{"compound": "Al7BN8", "space_group": "Cm", "system": "substitutional Re impurity at the B site (Re_B), atomically ordered alloy", "method": "r2SCAN with HSE06 band edges", "lowest stable charge state [e]": -2}
{"compound": "amorphous Ga2O3 (a-Ga2O3)", "system": "O atom (neighbours Ga at 1.86 Å (which has 4 O), Ga at 1.92 Å (5 O), Ga at 1.98 Å (6 O)), quenched sample no. 8, free of defects, convolved with a 1 eV broadening function, energies calibrated on the observed peak of ZnO", "method": "r2SCAN with half a core hole", "remark": "such values missed their lab check; a learned potential made the glass", "photon energy at which the O K-edge absorption cross section first reaches 0.25 Mb [eV]": 532.45, "center of gravity of the O K-edge absorption from 528 to 548 eV [eV]": 539.51, "energy of the 1st of 2 peaks in the oxygen K-edge X-ray absorption spectrum [eV]": 534.5, "energy of the 2nd of 2 maxima in the oxygen K-edge X-ray absorption spectrum [eV]": 541.1}
{"compound": "BCl3 on the clean C(100) (2×1) surface, dimers symmetric", "system": "coverage 0.99 per nm², reacted: split into BCl2 (on C) and Cl (on C), 1 B-Cl bond opened", "method": "RPBE-D3//r2SCAN+rVV10", "remark": "the same calculation in r2SCAN+rVV10 missed its lab check; other products may be lower", "reactive adsorption energy E_ads vs. gas-phase adsorbate (more negative = stronger binding) [eV]": -2.45}
{"compound": "rutile SnO2", "space_group": "P42/mnm", "system": "Hg on Sn's site, charge +1, spin 1/2, about C2h symmetry, nucleus: Sn with 6 O at 2.03 to 2.09 Å, 2.03 Å from the atom with the most spin, mean of 2 alike", "method": "PBEsol on HSE06 geometries", "remark": "the isotropic part lacks core polarization", "Fermi contact term of the ¹¹⁹Sn hyperfine interaction [MHz]": 125, "anisotropic ¹¹⁹Sn hyperfine coupling constant b (A∥ = a + 2b) [MHz]": -2.87}
{"compound": "Ta72Ti18N10 (amorphous)", "system": "melt-quenched, frozen ions", "method": "LDA + Kubo-Greenwood on PBEsol geometries", "remark": "the same calculation in r2SCAN missed its lab check on glasses; a learned potential made the glass", "ρ(T → 0) [μΩ-cm]": 138}
{"compound": "SnS-type monolayer of Si2SSe (Si and S above, Si and Se below)", "system": "lowest-energy structure from a 3×1 supercell search, polar-phase lattice, space group P1", "method": "r2SCAN+rVV10", "remark": "not checked against measurements; only roughly relaxed, and may have returned to the polar or another known form", "size of the electrostatic potential jump across it [V]": 0.26, "distance between the top and bottom atomic planes [Å]": 3.90}
{"compound": "clean Si(001)-2x1 with its in-plane lattice constant changed by −1.5%", "system": "neutral N atom on Si's site, 2.29 nm² surface cell", "method": "RPBE//r2SCAN+rVV10", "remark": "r2SCAN+rVV10 missed its lab check; includes a rearrangement of the surface", "segregation energy from layer 9 to the surface layer, negative if favorable [eV]": -2.06, "E_seg(9→3), inter-row site, negative = favourable [eV]": 0.00, "E(layer 3, under a dimer row) − E(layer 9) [eV]": -1.28, "energy change on moving the atom from the ninth to the fourth layer, between dimer rows [eV]": -0.04, "E_seg(9→4), site below a dimer row, negative = favourable [eV]": -1.35, "energy of the atom in the sixth layer relative to the ninth layer [eV]": -0.05}
{"compound": "zinc-blende SiC", "system": "substitutional Pb impurity at the C site (Pb_C), defect charge +3, spin moment 3 μB, concentration 1·10²⁰ cm⁻³, neglecting scattering by free electrons and holes", "method": "HSE06 (partly with r2SCAN force constants) + T-matrix and Boltzmann transport", "remark": "the same calculation in r2SCAN missed its lab check on dopants that give free carriers; the defect's scattering is probably a little low; leaves out scattering by the defect's spin or reorientation; from a small supercell, whose images affect the defect strongly", "mean phonon relaxation rate due to defect scattering at 2 THz [ns⁻¹]": 34, "mean phonon relaxation rate due to defect scattering at 3 THz [ns⁻¹]": 92, "mean phonon relaxation rate due to defect scattering at 4 THz [ns⁻¹]": 28, "mean phonon relaxation rate due to defect scattering at 6 THz [ns⁻¹]": 46, "mean phonon relaxation rate due to defect scattering at 8 THz [ns⁻¹]": 160, "mean phonon relaxation rate due to defect scattering at 12 THz [ns⁻¹]": 170}
{"compound": "SiH3N(CH3)2 adsorbed on the Si-terminated C54-TiSi2(111) surface precovered with 8.8 Si atoms/nm²", "system": "surface cell area 1.36 nm²", "method": "rev-vdW-DF2", "q_ads (Bader) [e]": -0.02, "adsorption-induced work function change [eV]": -1.12, "ω_max of the adsorbate (harmonic) [cm⁻¹]": 3019}
{"compound": "gas-phase ligand exchange Cu(iPr-amd) + TiCl4 → CuCl + Ti(iPr-amd)Cl3", "system": "iPr-amd: N,N'-diisopropylacetamidinate", "method": "ωB97X-D3(BJ)", "length of the first reactant's copper–nitrogen bond undergoing reaction [Å]": 2.02, "Mayer bond index for the Cu-N bond that reacts in the first reactant": 0.97, "Hirshfeld charge q_Cu in reactant 1 [e]": 0.36, "length of the titanium–chlorine bond that reacts in the second reactant [Å]": 2.16, "MBO of the reacting Ti–Cl bond in reactant 2": 1.20, "Hirshfeld charge of the titanium atom in the second reactant [e]": 0.42}
{"compound": "gas-phase dissociative electron attachment e⁻ + MgCp(tBu) → MgCp⁻ + tBu", "method": "B2GP-PLYP-D3(BJ)//ωB97X-D3(BJ)", "remark": "not checked against measurements", "minimum energy thermochemically required for the reaction at 0 K [eV]": 1.15}
{"compound": "dissociation of adsorbed H2O2 into adsorbed OOH and H on CH2CHCH2-precovered Mo(110) (2.7 CH2CHCH2 per nm²)", "system": "surface cell area 1.12 nm²", "method": "optB88-vdW//rev-vdW-DF2", "remark": "the same calculation in rev-vdW-DF2 missed its lab check on clean surfaces' barriers; only an estimate, as no saddle converged; a reactant or product has no intact minimum; the clean surface's value is doubtful", "ETS(covered) − ETS(clean), both relative to the gas phase [eV]": 0.33}
{"compound": "Si–Si cleavage step in silicon wet etching by aqueous HF2⁻ with NH4⁺ (cluster model SiHF2-SiH3)", "system": "with 3 extra water molecules treated explicitly, 1 mol L⁻¹ preassembled etchant, via an associative pathway", "method": "LC-ωPBE-D3(BJ)/SMD//B3LYP-D4", "remark": "this method missed its lab check; in ωB97M-V/SMD it lies below a neighboring minimum, so is no barrier from that side", "G(TS4) − G(separated reactants) at 25 °C (TS4 involving 2 H transfers) [kJ/mol]": 46.6}
{"compound": "amorphous mixed oxide of indium, gallium and zinc in the atomic proportions 2:1:1", "system": "O vacancy with one H 2.0 Å away (charge 0; as H on metal; the missing O was bonded to 2 In and 2 Zn; the metals nearest to the vacant site are In at 2.1 Å, In at 2.2 Å, Zn at 2.2 Å, Zn at 2.4 Å and Zn at 3.4 Å)", "method": "DFT (r2SCAN)", "remark": "not checked against measurements; a learned potential made the glass; it may ionize in a larger cell; this form is never the stable one in HSE06", "square root of the second central moment of the full EPR spectrum due to In, Ga and H hyperfine interactions [mT]": 237.1, "standard deviation of the full EPR spectrum due to In, Ga and H hyperfine splittings excluding the largest-contributing nucleus [mT]": 70.1, "participation ratio (PR) of the spin density as a fraction of a roughly 170-atom cell": 0.089}
{"compound": "amorphous Ga-Zn oxide (Ga:Zn = 1:1)", "system": "O atom (bonded to 2 Ga and 2 Zn at 1.85 to 2.25 Å), defect-free, quenched sample 4", "method": "LAK on r2SCAN geometries", "remark": "such values missed their lab check; a learned potential made the glass", "¹⁷O quadrupolar coupling constant C_Q [MHz]": -3.22}
{"compound": "amorphous mixed oxide of indium, gallium and zinc in the atomic proportions 1:3:6", "system": "Zn atom (neighbours O at 1.92, 2.00 and 2.45 Å; H at 1.61 Å; nearest metal Zn at 2.75 Å; 1.61 Å from the defect) at an O vacancy with one H 2.5 Å away (charge -1; as H on metal; the missing O was bonded to 1 Ga and 2 Zn; the metals nearest to the vacant site are Zn at 1.3 Å, Ga at 1.7 Å, Ga at 2.8 Å, Zn at 2.9 Å and Zn at 3.4 Å)", "method": "DFT (r2SCAN)", "remark": "such values missed their lab check; a learned potential made the glass; metals trap two of the electrons, and in HSE06 such forms are almost never as stable as charge +1", "⁶⁷Zn quadrupolar coupling constant C_Q [MHz]": 33.9, "electric field gradient asymmetry parameter": 0.58}
{"compound": "amorphous mixed oxide of indium, gallium and zinc in the atomic proportions 1:2:1", "system": "In atom (neighbours O at 2.04, 2.06, 2.16, 2.33, 2.33 and 2.37 Å; nearest metal Ga at 3.16 Å), quenched, defect-free, sample ID 8", "method": "DFT (r2SCAN)", "remark": "not checked against measurements; a learned potential made the glass", "In 1s binding energy shift without final-state effects, relative to the In average in the defect-free film [eV]": 0.09}
{"compound": "gas-phase ligand-exchange reaction Nb(CH3)3Cl2 + SiH3N(CH3)2 → Nb(N(CH3)2)(CH3)3Cl + SiH3Cl", "method": "ωB97X-D3(BJ)", "entropy change of the reaction at 298 K and 1 bar [J/(mol K)]": -13.5, "ZPE correction to ΔH_rxn [kJ/mol]": 0.6}
{"compound": "Be/Ge co-substituted AlN in the layered hexagonal phase, kept flat, with cation-site fractions of 8.33% and 8.33%, respectively", "system": "zero pressure, one Al40Be4Ge4N48 SQS", "method": "r2SCAN+rVV10", "remark": "not checked against measurements", "a-axis length [Å]": 3.250, "c-axis lattice parameter [Å]": 4.215}
{"compound": "the reaction Pt(CH2CHCH)* → Pt* + CH2CHCH* on Pt(111)", "method": "optB88-vdW//rev-vdW-DF2", "remark": "this method puts whole depositions too far uphill", "reaction energy at infinite separation of the adsorbed species [eV]": 0.27}
{"compound": "Ge", "space_group": "Fd-3m", "system": "Ni interstitial at the 30° Shockley partial dislocation, Burgers vector 1/6⟨112⟩, line along ⟨110⟩, glide plane (111), core structure: glide set, with its core atoms paired along the line, one defect per 16.1 Å of line", "method": "HSE06 on r2SCAN geometries", "remark": "the same calculation in r2SCAN missed its lab check in Si; an electronic state is unsure", "binding energy to the dislocation in charge state 0 (positive = attractive) [eV]": 0.53}
{"compound": "O vacancy in amorphous Ta2O5 stack with TiN(001) electrodes and 5.2 extra O per nm²", "system": "site in the amorphous Ta2O5 film with 2 Ta bonds, 6.8 Å from the electrode's outermost plane at interface 2, 8.6×10¹³ cm⁻²", "method": "DFT (r2SCAN)", "remark": "one site in one model; includes a wider rearrangement of the stack; a lone defect's would differ; not checked against measurements", "defect formation energy for electrons exchanged with the electrode Fermi level, with respect to O2 molecules [eV]": 3.37, "ΔE for O scavenging from this site into an inner N site of the electrode, displaced N towards or into the interface (negative if favourable) [eV]": 3.53, "ΔE_scav for O from this site into a N vacancy already present in the electrode (< 0 favourable) [eV]": -1.35, "reaction energy for moving this site's oxygen atom to the nearer interface (negative = exothermic) [eV]": 0.45}
{"compound": "HBr adsorbed on Br-precovered (7.2 nm⁻²) Al-terminated Al3Ta(110)", "system": "surface cell area 1.4 nm²", "method": "rev-vdW-DF2", "remark": "this method missed its lab check on clean surfaces; the surface itself rearranges; the layer has a lower arrangement that the search missed; may include a further rebuilding of the surface", "adsorption energy E_ads (negative = bound) [eV]": -0.24, "ΔE_ads relative to the clean surface (positive = weaker adsorption) [eV]": 0.07}
{"compound": "W2C", "space_group": "P-31m", "system": "interstitial N (N_i), kick-out configuration with N on the C site, in equilibrium with 1 bar N2, provided no compound precipitates", "method": "PBEsol on rescaled r2SCAN geometries", "remark": "not checked against measurements; the lowest interstitial has a host atom off its site, which may take a high barrier to reach; in the undisturbed crystal it would dissolve less, bind to vacancies more strongly and perhaps move faster", "log₁₀ solubility of N (N/host atomic ratio) at 100 °C": -12.7, "log₁₀ solubility of N (N/host atomic ratio) at 400 °C": -9.0, "log₁₀ solubility of N (N/host atomic ratio) at 800 °C": -7.2}